The etch step (*Si)2(*SiH)Si• + CH2F2(g) → (*Si)2(*SiH)SiF + CH2F(g) (the dangling bond taking F from CH2F2) on Si(100)(2×1) with two H atoms per dimer (one on each Si) (simulation cell of 1.18 nm²) was studied in r2SCAN+rVV10, where its zero-point correction to the activation barrier (from the adsorbed state) equals -0.08 eV, its zero-point correction to the transition-state energy (relative to the separated reactants) equals -0.06 eV, its zero-point correction to the adsorption energy before reaction equals 0.02 eV and its zero-point correction to the reaction energy (from the separated reactants to the separated products) equals -0.15 eV.

The ligand transfer F* + Ga(CH3)3 → CH3* + GaF(CH3)2, which hands CH3 to a top In atom (originally bonded to 6 F) on InF3(01-12) surface (surface area of 1.17 nm² per cell) was studied in r2SCAN+rVV10 (remark: a ligand has nearly transferred in the adsorbed state; the saddle may be that of another motion), where its zero-point correction to the activation barrier (from the adsorbed state) equals -0.04 eV.

The reaction N2H4 → NHNH2* + H* (dissociative adsorption) on clean copper (111) surface (A = 0.88 nm² per surface cell) was studied in r2SCAN+rVV10, where its zero-point correction to the activation barrier (from the adsorbed state) equals -0.25 eV, its zero-point correction to the transition-state energy (relative to the separated reactants) equals -0.18 eV, its zero-point correction to the adsorption energy before reaction equals 0.07 eV and its zero-point correction to the reaction energy (from the separated reactants to the product) equals -0.08 eV.

Within r2SCAN+rVV10, the reaction O-H* + SiMe4 → O-SiMe3* + CH4 (first ligand exchange) on OH-functionalized amorphous SiO2 (4.1 groups/nm²) (in-plane supercell area of 1.45 nm²) (remark: one patch of a glass that a learned potential made; the reference surface relaxed to a lower form) is found to have a zero-point correction to the activation barrier (from the adsorbed state) of -0.05 eV, a zero-point correction to the transition-state energy (relative to the separated reactants) of 0.01 eV, a zero-point correction to the adsorption energy before reaction of 0.05 eV and a zero-point correction to the reaction energy (from the separated reactants to the separated products) of 0.00 eV.

The ligand transfer F* + Ga(NMe2)3 → NMe2* + GaF(NMe2)2, which hands NMe2 to a top Al atom (originally bonded to 6 F) on alpha-AlF3 (01-12), 6-fold coordinated site (surface area of 1.92 nm² per cell) was studied in r2SCAN+rVV10 (remark: the saddle may be that of another motion), where its zero-point correction to the activation barrier (from the adsorbed state) equals -0.07 eV and its zero-point correction to the transition-state energy (relative to the separated reactants) equals 0.04 eV.

Within r2SCAN+rVV10, the reaction O-H* + O-Mg(OH)* → (O)2Mg* + H2O (condensation; following O-H* + MgCp2 → O-Mg(C5H5)* + CpH and then O-Mg(C5H5)* + H2O → O-Mg(OH)* + CpH; the grafted Mg is bonded to two O and one OH of the surface) on hydroxylated monoclinic HfO2(-111), with 2.3 terminal OH and 2.3 bridging OH per nm² (1.31 nm² cell) is found to have a zero-point correction to the activation barrier of -0.13 eV and a zero-point correction to the reaction energy (to the separated products) of -0.11 eV.

Within r2SCAN+rVV10, the reaction AsH2C(CH3)3(g) + CH3* → AsHC(CH3)3* + CH4(g) (exchange with a surface group; the molecule's H atom bonds to the surface group's C atom, and the rest of the molecule stays on the surface) at a surface Ga atom on otherwise clean GaAs(001) surface in its c(4×4)α reconstruction (adjacent As capped with H, central dimer of the block, 1.28 nm² supercell) is found to have a zero-point correction to the activation barrier (from the adsorbed state) of -0.08 eV, a zero-point correction to the transition-state energy (relative to the separated reactants) of -0.07 eV, a zero-point correction to the adsorption energy before reaction of 0.01 eV and a zero-point correction to the reaction energy (from the separated reactants to the separated products) of 0.02 eV.

The reaction O-H* + WCl6 → O-WCl5* + HCl (first ligand exchange) on hydroxylated α-Al2O3(0001) surface with 15.3 nm⁻² of bridging OH (in-plane supercell area of 1.37 nm²) was studied in r2SCAN+rVV10 (remark: the saddle covers only a later part of the step), where its zero-point correction to the activation barrier (from the start of the path) equals -0.07 eV and its zero-point correction to the transition-state energy (relative to the separated reactants) equals -0.09 eV.

The etch step (*Ge)SiCl3 + HF(g) → *GeH + SiCl3F(g) (HF breaking the last Si-Ge back bond) on Ge(111):H (1 H per top Ge) (simulation cell of 1.25 nm²) was studied in r2SCAN+rVV10, where its zero-point correction to the activation barrier (from the adsorbed state) equals -0.12 eV, its zero-point correction to the transition-state energy (relative to the separated reactants) equals -0.08 eV, its zero-point correction to the adsorption energy before reaction equals 0.04 eV and its zero-point correction to the reaction energy (from the separated reactants to the separated products) equals 0.01 eV.

The reaction AlMe3 → AlMe2* + Me* (dissociative adsorption) on bare MgO(100) surface (A = 1.41 nm² per surface cell) was studied in r2SCAN+rVV10, where its zero-point correction to the activation barrier (from the adsorbed state) equals -0.06 eV, its zero-point correction to the transition-state energy (relative to the separated reactants) equals -0.04 eV, its zero-point correction to the adsorption energy before reaction equals 0.02 eV and its zero-point correction to the reaction energy (from the separated reactants to the product) equals -0.03 eV.

Within r2SCAN+rVV10, the etch step H2O2(g) → H2O (near the surface, with no covalent bond to it) + O (on a further Ge and its neighbour Ge), with the surface's Ge-Ge and Ge-Ge parted (the first reaction of H2O2 near the Ge-Ge back bond of (*Ge)(*Si)(*SiH)GeH) on Si0.5Ge0.5(100)-(2×1), with one H on each dimer atom (near the site: one Ge that starts bonded to Si at 2.38, Ge at 2.44, Ge at 2.44 and Ge at 2.46 Å, 1.22 nm² cell) (remark: one random arrangement of the alloy) is found to have a zero-point correction to the activation barrier (from the adsorbed state) of -0.08 eV, a zero-point correction to the transition-state energy (relative to the separated reactants) of -0.07 eV, a zero-point correction to the adsorption energy before reaction of 0.01 eV and a zero-point correction to the reaction energy (from the separated reactants to the product) of -0.02 eV.

The reaction AlMe3 → AlMe2* + Me* (dissociative adsorption) on clean titanium (0001) surface (A = 1.19 nm² per surface cell) was studied in r2SCAN+rVV10 (remark: r2SCAN+rVV10's magnetism here may be an artefact), where its zero-point correction to the activation barrier (from the adsorbed state) equals 0.01 eV, its zero-point correction to the transition-state energy (relative to the separated reactants) equals -0.13 eV and its zero-point correction to the adsorption energy before reaction equals -0.14 eV.

Within r2SCAN+rVV10, the reaction NH3(g) → NH2* + H* (dissociative adsorption; NH2 goes to the B atom and H to the N atom) at two bonded surface atoms (bare B and bare N) on GaN(10-10) clean surface (A = 1.32 nm² per surface cell) (remark: the adsorbed state is at another site) is found to have a zero-point correction to the activation barrier (from the adsorbed state) of -0.14 eV and a zero-point correction to the adsorption energy before reaction of 0.12 eV.

The ligand transfer F* + TiBr4 → Br* + TiFBr3, which hands Br to a top Zr atom (originally bonded to 6 F) on (100) face of β-ZrF4 (surface area of 1.54 nm² per cell) was studied in r2SCAN+rVV10 (remark: the saddle may be that of another motion), where its zero-point correction to the activation barrier (from the adsorbed state) equals 0.00 eV and its zero-point correction to the transition-state energy (relative to the separated reactants) equals 0.03 eV.

Within r2SCAN+rVV10, the reaction Al-N-H* + TaCl5 → Al-N-TaCl4* + HCl (next cycle's ligand exchange; following N-H* + AlMe3 → N-AlMe2* + CH4 and then N-AlMe2* + NH3 → N-AlMe(NH2)* + CH4 and then N-AlMe(NH2)* + NH3 → N-Al(NH2)2* + CH4; the grafted Al is bonded to one N and two NH2 of the surface) on (0001)-oriented beta-Si3N4 with surface concentrations of 6.0 NH2/nm2 and 6.0 NH/nm2 (in-plane supercell area of 1.50 nm²) (remark: other bonds change too) is found to have a zero-point correction to the activation barrier (from the adsorbed state) of -0.22 eV.

Within r2SCAN+rVV10, the reaction O-TaCl4* + H2O → O-TaCl3(OH)* + HCl (co-reactant's ligand exchange; following O-H* + TaCl5 → O-TaCl4* + HCl; the grafted Ta is bonded to two O of the surface; one surface proton has also moved) on hydroxylated hexagonal La2O3(0001) surface with 10.0 OH/nm² (A = 1.20 nm² per surface cell) (remark: the saddle may be that of another motion) is found to have a zero-point correction to the activation barrier (from the adsorbed state) of -0.14 eV and a zero-point correction to the transition-state energy (relative to the separated reactants) of 0.08 eV.

Within r2SCAN+rVV10, the ligand transfer F* + Sn(acac)2 → acac* + SnF(acac), which hands acac to a top In atom (originally bonded to 3 O and 3 F) on fluorinated (111)-oriented slab of bixbyite In2O3 with 3.4 × 10¹⁴ fluorine atoms per cm² (surface area of 1.78 nm² per cell) (remark: the reagent may bind far more strongly at the surface's O) is found to have a zero-point correction to the activation barrier (from the adsorbed state) of -0.02 eV and a zero-point correction to the adsorption energy before reaction of 0.01 eV.

The reaction O-Sn(NMe2)3* + H2O → O-Sn(NMe2)2(OH)* + HNMe2 (co-reactant's ligand exchange; following O-H* + Sn(NMe2)4 → O-Sn(NMe2)3* + HNMe2; the grafted Sn is bonded to one O and one OH of the surface) on wurtzite ZnO(0001) with a bridging hydroxyl coverage of 5.6 OH/nm² (A = 1.08 nm² per surface cell) was studied in r2SCAN+rVV10 (remark: the polar slab has an unscreened field), where its zero-point correction to the activation barrier (from the adsorbed state) equals -0.13 eV, its zero-point correction to the transition-state energy (relative to the separated reactants) equals 0.00 eV, its zero-point correction to the adsorption energy before reaction equals 0.13 eV and its zero-point correction to the reaction energy (from the separated reactants to the separated products) equals 0.12 eV.

The ligand transfer Cl* + Al(CH3)3 → CH3* + AlCl(CH3)2, which hands CH3 to the added Co atom (originally bonded to 4 Cl) on CoCl2(10-14) with one added CoCl2 unit (1.49 nm² cell) was studied in r2SCAN+rVV10 (remark: the saddle covers only part of the step), where its zero-point correction to the activation barrier (from the adsorbed state) equals -0.02 eV and its zero-point correction to the transition-state energy (relative to the separated reactants) equals 0.07 eV.

Within r2SCAN+rVV10, the reaction O-H* + Ga(NMe2)3 → O-Ga(NMe2)2* + HNMe2 (first ligand exchange) on hydroxyl-terminated β-Ga2O3(010), 5.8 terminal OH and 5.8 bridging OH per nm² (A = 1.37 nm² per surface cell) (remark: the saddle covers only a later part of the step) is found to have a zero-point correction to the activation barrier (from the start of the path) of 0.00 eV and a zero-point correction to the transition-state energy (relative to the separated reactants) of 0.10 eV.

Within r2SCAN+rVV10, the reaction OH* + aniline → NHPh* + H2O (surface group's replacement) on OH-functionalized amorphous InGaZnO4 (6.9 groups/nm²) (in-plane supercell area of 1.16 nm²) (remark: one patch of a glass that a learned potential made) is found to have a zero-point correction to the activation barrier (from the adsorbed state) of -0.04 eV, a zero-point correction to the transition-state energy (relative to the separated reactants) of 0.05 eV and a zero-point correction to the adsorption energy before reaction of 0.08 eV.

The reaction SiH3(NiPr2) → SiH3* + NiPr2* (dissociative adsorption) on bare Al(111) (1.10 nm² cell) was studied in r2SCAN+rVV10, where its zero-point correction to the activation barrier (from the adsorbed state) equals -0.05 eV, its zero-point correction to the transition-state energy (relative to the separated reactants) equals -0.06 eV, its zero-point correction to the adsorption energy before reaction equals -0.02 eV and its zero-point correction to the reaction energy (from the separated reactants to the product) equals -0.08 eV.

The etch step F(g) → F (on the site's own C), with the surface's C-C parted (the first reaction of F• near the C-C back bond of (*C)2(*CF)CF) on diamond(100)-2×1 with two F per surface dimer, one on each atom (surface area of 1.01 nm² per cell) was studied in r2SCAN+rVV10, where its zero-point correction to the activation barrier (from the adsorbed state) equals 0.00 eV, its zero-point correction to the transition-state energy (relative to the separated reactants) equals 0.01 eV, its zero-point correction to the adsorption energy before reaction equals 0.01 eV and its zero-point correction to the reaction energy (from the separated reactants to the product) equals 0.09 eV.

Within r2SCAN+rVV10, the reaction S-H* + ZnEt2 → S-ZnEt* + C2H6 (first ligand exchange) on zinc-blende ZnS(110) with 1 ML H2S relative to surface Zn, 1/3 ML of it dissociated into SH and H (A = 1.22 nm² per surface cell) (remark: the reference surface relaxed to a lower form) is found to have a zero-point correction to the activation barrier (from the adsorbed state) of -0.07 eV, a zero-point correction to the transition-state energy (relative to the separated reactants) of -0.05 eV, a zero-point correction to the adsorption energy before reaction of 0.02 eV and a zero-point correction to the reaction energy (from the separated reactants to the separated products) of 0.07 eV.